Computed values

Sr2AgCd in Amm2 by DFT-r2SCAN -> E_f -0.30 eV atom⁻¹
Ti3Zn2Ga in Cmmm by DFT-PBEsol -> E_f -0.33 eV atom⁻¹
NbFeAl in Amm2 by DFT-r2SCAN -> E_f -0.30 eV atom⁻¹
SnGe2O6 in P42/mnm by DFT-r2SCAN -> E_f -1.80 eV atom⁻¹
CaRhAs2 in Pnma by DFT-r2SCAN -> E_f -0.89 eV atom⁻¹
Tl3SbO7 in Cmcm by DFT-r2SCAN -> E_f -1.03 eV atom⁻¹
Co4Rh in P21/m by DFT-r2SCAN -> E_f 0.02 eV atom⁻¹
Ca6BiO8 in Fm-3m by DFT-r2SCAN -> E_f -2.77 eV atom⁻¹
Sc6IrSb2 in P-62m by r²SCAN+rVV10 -> E_f -0.88 eV atom⁻¹
LaMgGa4 in P6/mmm by r²SCAN+rVV10 -> E_f -0.50 eV atom⁻¹
Mg3MoN4 in Pmn21 by DFT-HSE06 -> E_f -0.84 eV atom⁻¹
Pb15Zr16NbO48 in P1 by DFT-r2SCAN -> E_f -2.70 eV atom⁻¹